Calculated properties

InGaAlSb3 [Pm], Cd substituting for Al (site 2 of 2), 1 in 4
functional: PET-MAD-S 1.6 (machine-learned potential)
substitution energy E_sub: 0.43 eV

tetragonal La4PdAg3 [P4/mmm, no. 123], Zn dopant on a Pd site (ZnPd), 1 in every 4 substituted
functional: r²SCAN
substitution energy E_sub: 0.84 eV

orthorhombic Ca2Pt7GaP3 [F222, no. 22], Sb dopant on a P site (SbP) (4-fold site), 1 in every 12 substituted
functional: HSE06
substitution energy E_sub: 1.65 eV

ZrTe2 [P63mc], Sb substituting for Te (site 2 of 2), 1 in 16
functional: PET-OMat-S (machine-learned potential)
remark: doubtful: it includes the strain energy of another functional's geometry
substitution energy E_sub: 1.41 eV